compound & space group & system & theory & Ga–Ge interatomic distance (4 closest Ge neighbours) [Å] & longitudinal force constant Φ$_L$(Ga–Ge) for the 4 Ge atoms nearest to Ga [eV/Å²] \\
\hline
zinc-blende GeSi & F-43m & Ga on Si's site, ordered model, charge -1 & PBEsol & 2.41 & 7.0 \\